First-principles data

Q: What does r2SCAN+rVV10//rev-vdW-DF2 give for Ru(C2H5)(CO) on the (0001) surface of ruthenium (remark: the same calculation in rev-vdW-DF2 missed its lab check; some starts fell apart, so it may be short-lived)?
A: The formation energy (against Ru(s), CH4(g), H2O(g) and H2(g)) is 2.93 eV.